Simulation summary

Task: estimate the GGA-PBEsol result for tetragonal (P42/nmc) HfO2:Ni with Ni at a cation-site fraction of 6.25% and compensating V_O at an O-site fraction of 3.12% (zero stress, one Hf30Ni2O62 special quasirandom structure (SQS)) (remark: the same calculation in r2SCAN+rVV10 missed its lab check; the tetragonal cell is distorted, and is tetragonal only on average).
Answer: E − E_Pca2_1 9.6 meV per formula unit